{"compound": "a shorted capacitor of polar (Pca21) Hf0.5Zr0.5O2 (001) between W(110) electrodes", "system": "8 cation planes thick, ordered alloy, bcc W strained to fit the film, abrupt single-domain model, polarization counted from cubic fluorite, with Y in place of all the outermost cations and 1/2 O removed for each outermost cation at its top interface, polarized away from the top interface, planes counted from the interface that the polarization points away from", "method": "r2SCAN+rVV10", "remark": "not checked against measurements", "density of states at the Fermi level in cation plane 7 [per eV per cation]": 0.0090, "density of states at the Fermi level in cation plane 8 [per eV per cation]": 0.22}
{"compound": "gas-phase reaction MoF4(OH) → MoF3(OH) + F", "method": "a collision-limit estimate on PBE0-D3(BJ)", "remark": "not checked against measurements", "log10 of an upper bound on the high-pressure rate constant in s⁻¹ (200 °C)": -27.6, "log10 of an upper bound on the high-pressure rate constant in s⁻¹ (300 °C)": -19.7, "log10 of an upper bound on the high-pressure rate constant in s⁻¹ (400 °C)": -14.1}
{"compound": "anatase TiO2 with 4 Y for Ti and 2 O vacancies in 8 formula units", "system": "lowest arrangement found, stress-free, space group C2/c", "method": "r2SCAN+rVV10", "remark": "not checked against measurements; the anatase cell is probably only metastable; the anatase cell is partly reconstructed", "mean bond length of Ti [Å]": 1.824, "effective coordination number of Ti": 4, "mean bond length of Y [Å]": 2.258, "effective coordination number of Y": 5.9}
{"compound": "interstitial O in amorphous In-Ga-Zn oxide (In:Ga:Zn = 1:3:2)", "system": "at a site where it rests at charge 0 as a peroxide ion, with O bonded to Zn at 2.06 Å, In at 2.16 Å, Zn at 2.17 Å, and O bonded to Zn at 1.94 Å, Zn at 1.99 Å", "method": "DD-PBE0", "remark": "a learned potential made the glass; not checked against measurements, and a related check on crystals missed; one site in one model", "transition level below conduction band (0/-2) [eV]": 1.76, "transition level above valence band (0/-2) [eV]": 2.14}
{"compound": "polar tetragonal (P4mm) KNbO3(001) slab between the (001) faces of two short-circuited iridium electrodes", "system": "17 cation planes thick, ending in KO, fcc Ir strained to fit the film, abrupt single-domain model", "method": "PBEsol with a finer k-mesh on r2SCAN+rVV10 geometries", "remark": "the same calculation in r2SCAN+rVV10 missed its lab check; carriers spilled into the film in r2SCAN+rVV10, so barriers and fields reflect a pinned band edge, not the interface; includes any change in the interface's bonding", "change in the electron barrier on polarization switching (pointing away from the electrode minus toward it) [eV]": 0.40}
{"compound": "Al(CH3)Cl2 on Rh(111)", "method": "detailed balance with unit sticking on rev-vdW-DF2", "remark": "this method missed its lab check on binding energies", "log10 of the desorption rate constant in s⁻¹ (200 °C)": -4.1, "log10 of the desorption rate constant in s⁻¹ (300 °C)": -0.5, "log10 of the desorption rate constant in s⁻¹ (400 °C)": 2.0}
{"compound": "gaseous MnOF2", "system": "name: difluorooxomanganese", "method": "ωB97X-D3(BJ)", "Mn-O distance [Å]": 1.548, "Mn-F distance (center to ligand) [Å]": 1.729, "F-Mn-F angle [degrees]": 124, "F-Mn-O angle [degrees]": 118}
{"compound": "vacancy-compensated antipolar Pbca-ZrO2 (6.25 cation% Al, 3.12 cation% Ge, 1.56% of O sites vacant)", "system": "zero stress, one Zr29Al2GeO63 special quasirandom structure (SQS)", "method": "DFT (PBEsol)", "remark": "not checked against measurements", "shortest edge of the pseudocubic cell [Å]": 5.006, "middle edge of the pseudocubic cell [Å]": 5.038, "longest edge of the pseudocubic cell [Å]": 5.210}
{"compound": "clean Si(001)-2×1", "system": "reaction SiH3CH3(g) → SiH2CH3* + H* (dissociative adsorption; SiH2CH3 goes to the C atom and H to the Si atom) at the two atoms of one dimer (bare Si and bare C), 2.36 nm² cell", "method": "transition-state theory on r2SCAN+rVV10", "remark": "this method missed its lab check on barriers", "log10 of the rate constant of crossing the barrier in s⁻¹ (from the adsorbed state, 800 °C)": 11.4, "log10 of the rate constant of crossing the barrier in s⁻¹ (from the adsorbed state, 1000 °C)": 11.4}
{"compound": "supported Ti cluster of 4 atoms on α-SiO2(101) (cristobalite) with 4.9 single SiOH/nm²", "system": "lowest-energy structure found, unreacted with the surface", "method": "DFT (PBEsol)", "remark": "the same calculation in r2SCAN+rVV10 missed its lab check; may include a change of the surface itself; rests on an intact structure that is metastable against reacting with the surface", "binding energy per atom against isolated adatoms (positive if bound) [eV]": 2.14, "energy to detach one atom as an isolated adatom [eV]": 3.11, "energy per atom relative to the bulk metal [eV]": 2.34, "binding energy per atom against free atoms (positive if bound) [eV]": 3.48, "energy to split into adsorbed clusters of 2 and 2 atoms [eV]": 1.02}
{"compound": "CaF2 (calcium fluoride)", "space_group": "Fm-3m", "system": "decohesion between adjacent (211) planes, fluorite structure, cleaved between atomic layers 1.11 Å apart, both surfaces terminated by Ca and F", "method": "r2SCAN meta-GGA", "density of broken bonds [per nm²]": 44.2, "longitudinal elastic stiffness along the plane's normal [GPa]": 146}
{"compound": "amorphous phase of In-Ga-Zn-O with 3:2:1 cation stoichiometry", "system": "In atom (bonded to 6 O at 2.05 to 2.27 Å), pristine, quenched model 1", "method": "LAK on r2SCAN geometries", "remark": "such values missed their lab check, which had only other elements; a learned potential made the glass", "quadrupole coupling C_Q of ¹¹⁵In [MHz]": 204}